First-principles data

Formula  Symmetry  Case  Theory  Remark  Formation energy E_f [eV]
alpha-Si3N4  -  Vac_N^× (site 1 of 4), 28-atom supercell, N-rich conditions  MACE-MPA-0 (machine-learned potential)  -  4.8
Zn2SSe  P3m1  Vac_Zn^× (next to 1 S and 3 Se), 36-atom cell, chemical potentials of the pure elements  PET-OMAD-S+D3(BJ) (machine-learned potential)  -  3.2
WHfLi2O6  R3  W_Li^× (3-fold site), 40-atom cell, chemical potentials of the pure elements  PBE  -  4.5
AlN  -  H_i^×, 48-atom supercell, N-rich conditions  r²SCAN  doubtful: it includes the strain energy of another functional's geometry  3.0
AlCuTi2  Pmmm  Vac_Cu^×, 32-atom cell, chemical potentials of the pure elements  PBE  -  2.0
AlPSe4  C2  Vac_Al^×, 36-atom cell, chemical potentials of the pure elements  LDA  doubtful: it includes the strain energy of another functional's geometry  3.6
HfSn2GeO8  Pm  neutral Sn vacancy (site 2 of 2), 24-atom cell, from the pure elements  MACE-MPA-0+D3(BJ) (machine-learned potential)  -  10.7
GeSb2Te4  R-3m  neutral Ge-on-Sb antisite, 28-atom cell, from the pure elements  r²SCAN  -  0.0